{"compound": "gas-phase EI fragmentation pathway GeH2I + e⁻ → GeH2 + I⁺ + 2e⁻", "method": "B2GP-PLYP-D3(BJ)//ωB97X-D3(BJ)", "remark": "not checked against measurements", "thermodynamic threshold (T = 0 K) [eV]": 12.16}
{"compound": "gas-phase reaction Ga(dmamp) → Ga + dmamp", "system": "dmamp: 1-dimethylamino-2-methyl-2-propoxo", "method": "a collision-limit estimate on CCSD(T)//PBE0-D3(BJ)", "remark": "not checked against measurements; the program warned about an electronic state", "upper-bound log10 k(p→∞) at 200 °C, with k in s⁻¹": -31.7, "upper-bound log10 k(p→∞) at 300 °C, with k in s⁻¹": -23.1, "upper-bound log10 k(p→∞) at 400 °C, with k in s⁻¹": -17.1}
{"compound": "Hf0.5Zr0.5O2 (polar orthorhombic, No. 29) doped with Ca and W on 6.25% and 6.25% of the cation sites respectively", "system": "cell and ions relaxed to zero stress, single Hf14Zr14Ca2W2O64 SQS cell", "method": "PBEsol", "remark": "not checked against measurements", "mean optical dielectric constant": 5.41}
{"compound": "removal of one neutral chlorine atom from WFCl2⁺ in vacuum to leave WFCl⁺", "method": "ωB97M-V//ωB97X-D3(BJ)", "remark": "not checked against measurements; a ground state's spin is unsure", "dissociation energy at 0 K [eV]": 4.21}